transition-state theory on rev-vdW-DF2//r2SCAN+rVV10 gives 1,2-ethanedithiol adsorbed on amorphous Si3N4 with 4.3×10¹⁴ cm⁻² NH2 and 4.3×10¹⁴ cm⁻² NH (cell footprint 1.16 nm², gas pressure set to 10 Pa) (remark: not checked against measurements; one patch of a glass that a learned potential made; the slab has a lower form) a log10(equilibrium coverage) of the molecularly adsorbed species at 250 °C, as a fraction of sites and with reactions neglected of -6.1.
transition-state theory on r2SCAN+rVV10 predicts that (1,3-cyclohexadiene)(p-cymene)ruthenium adsorbed on a full inhibitor layer of butanethiol (bound by BuSH → C4H9S* + ½ H2; 5.7 per nm²), less one molecule per cell, on clean Ru(0001) (cell footprint 1.57 nm², gas pressure set to 10 Pa) (remark: not checked against measurements; with estimated vibrations) has a log10(equilibrium coverage) of the molecularly adsorbed species at 250 °C, as a fraction of sites and with reactions neglected of -8.3.
transition-state theory on ωB97M-V//r2SCAN+rVV10 gives 3-hexyne adsorbed on methylated amorphous SiO2 as a model for SiOCH, with 2.8 Si–CH3 nm⁻² and 1.4 OH nm⁻² (cell footprint 1.45 nm², gas pressure set to 10 Pa) (remark: not checked against measurements; one patch of a glass that a learned potential made; the slab may have a lower form) a log10(equilibrium coverage) of the molecularly adsorbed species at 250 °C, as a fraction of sites and with reactions neglected of -5.6.
transition-state theory on rev-vdW-DF2//r2SCAN+rVV10 gives dichlorobis(cyclopentadienyl)hafnium adsorbed on O-covered TiN(111) (1 ML O in the sites the next N layer would occupy), 1/3 of the O carrying H (cell footprint 0.93 nm², gas pressure set to 10 Pa) (remark: not checked against measurements) a log10(equilibrium coverage) of the molecularly adsorbed species at 250 °C, as a fraction of sites and with reactions neglected of -5.9.
transition-state theory on HSE06-D3(BJ)//r2SCAN+rVV10 gives aniline adsorbed on amorphous Al2O3 slab terminated by 7.2 F per nm² (cell footprint 1.11 nm², gas pressure set to 10 Pa) (remark: not checked against measurements; includes a rearrangement of the surface; one patch of a glass that a learned potential made; the slab has a lower form) a log10(equilibrium coverage) of the molecularly adsorbed species at 250 °C, as a fraction of sites and with reactions neglected of 0.0.
transition-state theory on optB88-vdW//r2SCAN+rVV10 gives MoO2Cl2 adsorbed on a full inhibitor layer of acetic acid (bound by AcOH → C2H3O2* + ½ H2; 6.7 per nm²), less one molecule per cell, on clean Cu(111) (cell footprint 1.48 nm², gas pressure set to 10 Pa) (remark: not checked against measurements; it binds more strongly between the inhibitors; rates may be too high at low temperature; with estimated vibrations) a log10(equilibrium coverage) of the molecularly adsorbed species at 400 °C, as a fraction of sites and with reactions neglected of -8.1.
transition-state theory on rev-vdW-DF2//r2SCAN+rVV10 gives pinacolborane adsorbed on bare Mo(110) (1.12 nm² cell, gas at 10 Pa) (remark: this method missed its lab check on desorption) a log10(equilibrium coverage) of the molecularly adsorbed species at 250 °C, as a fraction of sites and with reactions neglected of 0.0.